{"compound": "ordered Ta0.5Nb0.5Sn2", "space_group": "I4/mcm", "system": "lead at the tin position, 1 out of 16", "method": "r2SCAN meta-GGA", "electronic DOS in a window of about ±0.4 eV centered on the Fermi energy [states/eV per atom]": 0.526}
{"compound": "Zn3Cu2Ni", "space_group": "P-3m1", "method": "HSE06 hybrid DFT", "electronic DOS in a window of about ±0.4 eV centered on the Fermi energy [states/eV per atom]": 0.277}
{"compound": "Zn3CuAu2Sc3", "space_group": "P31m", "method": "r2SCAN+SOC", "electronic DOS in a window of about ±0.4 eV centered on the Fermi energy [states/eV per atom]": 0.614}
{"compound": "YNbAsO", "space_group": "P4/nmm", "system": "neutral Y-on-Nb antisite, 32-atom cell", "method": "mTASK", "electronic DOS in a window of about ±0.4 eV centered on the Fermi energy [states/eV per atom]": 0.347}
{"compound": "BiHfMg", "space_group": "I4/mmm", "method": "HSE06 hybrid DFT", "electronic DOS in a window of about ±0.4 eV centered on the Fermi energy [states/eV per atom]": 0.362}
{"compound": "Hf4S3Se3Te2", "space_group": "P3m1", "system": "neutral hafnium-site vacancy (site 1 of 4), supercell of 36 atoms", "method": "DFT-LDA", "electronic DOS in a window of about ±0.4 eV centered on the Fermi energy [states/eV per atom]": 0.361}
{"compound": "TaWMo2Se8", "space_group": "Cm", "system": "Bi substituting for Mo (site 1 of 2), 1 in 4", "method": "r2SCAN+D3(BJ)", "electronic DOS in a window of about ±0.4 eV centered on the Fermi energy [states/eV per atom]": 0.422}
{"compound": "Cr8V3Ti", "space_group": "P-4m2", "method": "DFT (PBEsol)", "electronic DOS in a window of about ±0.4 eV centered on the Fermi energy [states/eV per atom]": 1.081, "ΔH_mix relative to TiCr2 (Fd-3m) and VCr2 (Fd-3m) [meV/atom]": -4.831}
{"compound": "Pb3AlCa8Ba4", "space_group": "Cm", "method": "DFT (PBEsol)", "electronic DOS in a window of about ±0.4 eV centered on the Fermi energy [states/eV per atom]": 0.808, "ΔH_mix relative to BaCa2Al (Cmcm) and BaCa2Pb (Cmcm) [meV/atom]": 1.511}
{"compound": "RhCaN", "space_group": "P42/mmc", "method": "r2SCAN meta-GGA", "electronic DOS in a window of about ±0.4 eV centered on the Fermi energy [states/eV per atom]": 0.390}
{"compound": "1T-TiSe2", "system": "hafnium at the titanium position, 25% Hf doping", "method": "HSE06+D3(BJ)", "electronic DOS in a window of about ±0.4 eV centered on the Fermi energy [states/eV per atom]": 0.128}
{"compound": "ZnCuNiZr", "space_group": "F-43m", "system": "neutral nickel-site vacancy, supercell of 32 atoms", "method": "r2SCAN-L", "electronic DOS in a window of about ±0.4 eV centered on the Fermi energy [states/eV per atom]": 0.687}